Computed values

With r²SCAN+rVV10, we obtain for the (11-20) surface of Co4NiCu2 (R3m) (4.9 Å film) a work function of 4.5 eV.
Calculations on the Nb2SC MAX phase(11-20) surface (slab thickness = 6.5 Å) with r2SCAN yield a work function of 4.1 eV.
Calculations on the tetragonal Mo4V3(100) surface (I4/mmm) (slab thickness = 7.6 Å) with HSE06 yield a work function of 3.8 eV.
With PBEsol, we obtain for the cubic InAgPdHf(110) surface (F-43m) (slab thickness = 11.6 Å) a work function of 4.4 eV.
With HSEsol+SOC, we obtain for the (10-10) surface of TaMo5 (P-3m1) (11.6 Å film) a work function of 4.1 eV.
Calculations on the (110) surface of ZrIrCuAl (F-43m) (4.4 Å film) with PBEsol yield a work function of 3.8 eV.
Calculations on the trigonal Ni2Co7(0001) surface (P-31m) (slab thickness = 12.0 Å) with r2SCAN yield a work function of 5.1 eV.
Calculations on the tetragonal CuRh4(110) surface (I4/m) (slab thickness = 12.6 Å) with PBEsol yield a work function of 4.9 eV.
Calculations on the monoclinic Pd5Pt(010) surface (C2/m) (slab thickness = 4.1 Å) with TM yield a work function of 4.7 eV.
With v2-sregTM, we obtain for the (110) surface of AuBi (Fm-3m) (6.2 Å film) (remark: doubtful: the k-mesh, or the interpolation on it, may be too coarse) a work function of 4.3 eV.
With sX-LDA, we obtain for the orthorhombic IrPTe(010) surface (Pmn21) (slab thickness = 14.7 Å) a work function of 5.1 eV.
With r2SCAN, we obtain for the orthorhombic HfSbTe(100) surface (Immm) (slab thickness = 9.6 Å) a work function of 4.3 eV.
With PBEsol, we obtain for the cubic AlAgYCa(110) surface (F-43m) (slab thickness = 10.2 Å) a work function of 3.3 eV.
Calculations on the orthorhombic Al2Pd8Hf(001) surface (Immm) (slab thickness = 6.1 Å) with HSE06 (remark: doubtful) yield a work function of 4.7 eV.
Calculations on the tetragonal AuPdPtTi(100) surface (I-4m2) (slab thickness = 3.9 Å) with PBEsol yield a work function of 5.1 eV.
With r²SCAN+rVV10+SOC, we obtain for the orthorhombic AgW7(010) surface (Cmmm) (slab thickness = 8.9 Å) a work function of 4.8 eV.
With optB86b-vdW, we obtain for the orthorhombic MgB4(001) surface (Pnma) (slab thickness = 11.1 Å) a work function of 3.9 eV.
Calculations on the hexagonal Rh3V(0001) surface (P63/mmc) (slab thickness = 12.8 Å) with vdW-DF-cx yield a work function of 5.2 eV.
With HSE06, we obtain for the (110) surface of MgIr2In (Fm-3m) (8.9 Å film) a work function of 4.5 eV.
With PBEsol, we obtain for the hexagonal Al3PtNb2(10-10) surface (P63/mmc) (slab thickness = 9.0 Å) a work function of 4.1 eV.
With HISS, we obtain for the (100) surface of SrAu2ZnSn (I-4m2) (6.6 Å film) a work function of 3.9 eV.
Calculations on the rhombohedral Ni4PdCo2(11-20) surface (R3m) (slab thickness = 3.8 Å) with PBEsol yield a work function of 4.6 eV.
With rev-vdW-DF2, we obtain for the hexagonal PdBaAs(11-20) surface (P-6m2) (slab thickness = 4.3 Å) a work function of 3.5 eV.
With BLYP, we obtain for the tetragonal Si2C(110) surface (I41/amd) (slab thickness = 5.7 Å) a work function of 4.8 eV.